Within HSE, zinc ad-atom on a single freestanding sheet of 2H-phase WSe₂ (remark: such sites, shapes and spins missed their lab check) is found to have a height of the Zn atom above the sheet's outer atomic plane (charge 0) of 3.52 Å and a Bader charge of the Zn atom (charge 0) of 0.03 e.